Computed values

Crystal; Space group; Case; Functional; Average DOS within approximately ±0.4 eV of the Fermi level [states/eV per atom]; Spin polarization near the Fermi level [%]; net spin magnetic moment per cell [Bohr magnetons]; Largest single-site spin moment (m_max) [Bohr magnetons]
CuO; P42/mmc; Cr substituting for Cu, 1 in 16; r2SCAN+rVV10; 0.180; 7.71; 2.989; 2.868